Rb2Y2Se3S [P3m1] by r²SCAN+rVV10 -> avg. Bader charge (Rb) 0.79 e, avg. Bader charge (Y) 1.99 e, avg. Bader charge (Se) -1.38 e, avg. Bader charge (S) -1.43 e
monoclinic Ge2La6Se3Si [C2/m] by r²SCAN+rVV10 -> ħω_p 1.18 eV, Fermi-surface rms average of v_F 3.27 ×10⁵ m/s, ρ·λ 127 ×10⁻¹⁶ Ω m², ħω_p,min 0.96 eV, Drude plasma energy (maximum over directions) 1.30 eV, electrical resistivity times electron mean free path (ρ·λ) for transport along the best axis 107 ×10⁻¹⁶ Ω m²
monoclinic AgBiSe3Sr [P2_1/m] by r²SCAN+rVV10 -> volume 27.0 Å³/atom
monoclinic Np2Rb2Te6U [C2/m] by r²SCAN+rVV10 -> saturation magnetisation μ_0M_s 0.26 T, spin polarisation at the Fermi level 100 %
triclinic Ca2FeO6W [P1] by r²SCAN+U -> Fe spin moment magnitude (with SOC) 3.42 μB
Sc4AuC3 [P63/mmc] by DFT (r2SCAN) -> volume 14.9 Å³/atom
orthorhombic Cl4I2NbRb2 [Fmmm] by r²SCAN+rVV10 -> electron effective mass along c 0.83 m_0, electron mass parallel to the a-axis 1.2 m_0
NaMgBi [P4/nmm] by r²SCAN+rVV10 -> B/G 1.70, longitudinal sound velocity 3.13 km s⁻¹, transverse elastic wave velocity v_t 1.80 km s⁻¹, average sound velocity 2.00 km s⁻¹, T_Debye 195 K, κ_ph,min 0.40 W m-1 K-1